1. MgInAlTe4 (space group I-4), Ti substituting for In, 1 in 5: PBEsol+SOC net spin magnetization integrated over the cell 1.003 μB, highest spin magnetic moment among all atomic sites 0.852 μB, largest orbital moment magnitude on any atom 0.025 μB
2. AlGaSb2 (space group C222), Se_Sb, site fraction 1/16: r2SCAN (remark: doubtful: the cells may differ in a second way, such as a distortion that only some of them made, so their differences needn't come from the stated change) lattice parameter a 3.249 angstrom, mean dopant–neighbour distance over the 6 closest atoms 2.994 angstrom, volume change per atom 0.329 %
3. Al3InAs4 (space group P-4m2): HISS theoretical largest gap near EF 2.039 eV, theoretical HOMO-LUMO gap 2.039 eV
4. GaCu2Ca2(100) slab (space group Immm), film 8.5 angstroms in thickness: mBEEF (remark: doubtful) electronic density of states near the Fermi level (within about 0.2 eV) 0.456 states/eV per atom
5. Ni4Cu3Al (space group Pmm2), neutral Ni-on-Al antisite, 32-atom cell, from the pure elements: r2SCAN defect formation energy 0.88 eV
6. Pd2LaSrAs2 (space group P-3m1), Na_Sr, site fraction 1/4: PBEsol (remark: doubtful) electronic density of states near the Fermi level (within about 0.4 eV) 0.391 states/eV per atom
7. TiNbCo2Si2 (space group Cm): RPA@r2SCAN mixing enthalpy with respect to R-3m NbCoSi and R-3m TiCoSi -1.578 meV atom⁻¹
8. Ga2Ni5Fe(100) slab (space group I4/mmm), film 3.7 angstroms in thickness: HSE06 (remark: doubtful) E_vac − EF 4.20 eV
9. Al4Ga3P4As3 (space group R3m), S_P (site 2 of 4), site fraction 1/12: r2SCANh (remark: doubtful) net spin magnetization integrated over the cell 0.500 μB, highest spin magnetic moment among all atomic sites 0.021 μB
10. Al2Mn2V3 (space group R-3m), v_Al[0], 28-site supercell: r2SCAN (remark: doubtful) largest displacement of a host atom 0.167 angstrom
11. Au3Sc4Ge(10-10) slab (space group R-3m), film 5.5 angstroms in thickness: PET-MAD-S 1.6 (machine-learned potential) surface energy γ 1.27 J m⁻²
12. ScCu5Sn2 (space group P4/mmm), Y substituting for Sc, 1 in 4: vdW-DF2 electronic density of states near the Fermi level (within about 0.4 eV) 0.331 states/eV per atom
13. ScZrPSe (space group R3m): HSEsol electronic density of states near the Fermi level (within about 0.4 eV) 0.249 states/eV per atom
14. RhNiV2 (space group Cmcm): r2SCAN density 8.647 g cm⁻³, average nearest-neighbor distance 2.463 angstrom, average bond length from Rh to its 13 closest atoms 2.669 angstrom, average bond length from Ni to its 13 closest atoms 2.667 angstrom
15. HgYCsSe3(110) slab (space group Cmcm), film 4.1 angstroms in thickness: HSE06 surface energy γ 0.40 J m⁻²
16. SnMgSr (space group Pnma): PBEsol theoretical energy gap 0.00 eV
17. Cd2Si2PAs3 (space group C2): r2SCAN theoretical energy gap 1.37 eV
18. Ga2InAs3(100) slab (space group C2), film 18.4 angstroms in thickness: SG4 theoretical energy gap 0.56 eV
19. InNa3Cl6 (space group R3), Pb_Na (site 3 of 3), site fraction 1/9: PBEsol+D3(BJ) (remark: doubtful: it includes the strain energy of another functional's geometry) substitution energy E_sub 2.92 eV
20. PtFeTi2Sb2(110) slab (space group I-42d), film 6.4 angstroms in thickness: HISS (remark: doubtful: it includes the strain energy of another functional's geometry) surface energy γ 1.76 J m⁻²
21. Mg2La3In4 (space group C2/m): PET-MAD-S 1.6 (machine-learned potential) ΔEf -0.59 eV/atom
22. NiRhMg4(100) slab (space group I422), film 9.3 angstroms in thickness: HSE06 E_vac − EF 3.42 eV
23. FeSn4 (space group P4/mcc): PBEsol ΔEf -0.03 eV/atom
24. Sc2Ge2Te5 (space group R3m), Ge_i[0], 36-site supercell: LDA electronic density of states near the Fermi level (within about 0.4 eV) 0.245 states/eV per atom